DFT results

formula & symmetry & system & method & B$_0$ [GPa] \\
\hline
CuMg$_5$Rh & P4/mmm & lattice parameters set to Mg$_5$RhAg values & r2SCAN & 51 \\
Ni$_5$Pt$_7$ & Pmm2 & - & PBEsol & 255 \\
Fe2NiPt & P4/mmm & - & SevenNet-0 (machine-learned potential) & 91 \\
BaN$_2$Zr & I$\bar{4}$2d & - & r2SCAN & 86 \\
InSc$_2$Zn$_5$ & Amm2 & - & MACE-MPA-0 (machine-learned potential) & 64 \\
AgAu$_2$Sc$_3$ & P4/mmm & - & PBEsol & 108 \\
Ba2PtCu & R3m & - & HSE06 & 18 \\
ZrPt5Ag2 & I4/mmm & - & EAM (force field) & 158 \\
CaSe$_2$ & C2/c & - & optB88-vdW & 46 \\
C$_4$SiTa$_2$Ti & P3m1 & - & r2SCAN & 202 \\
V2MoGe2 & P4/mbm & - & HSE06 & 205 \\
BaLaPt & P4/nmm & - & PET-MAD-S 1.6 (machine-learned potential) & 38 \\